[HSE] h-BN (#194), substitutional C on the N site, at the measured lattice, charge 0, spin 1/2, about D3h symmetry, nucleus: B with 2 N at 1.44 Å and 1 C at 1.51 Å, 1.51 Å from the atom with the most spin, mean of 3 alike (remark: in a test radical the isotropic part was over 25% off the all-electron value): isotropic ¹¹B hyperfine coupling a = -19.3 MHz, axial ¹¹B hyperfine coupling b (A∥ = a + 2b) = -2.22 MHz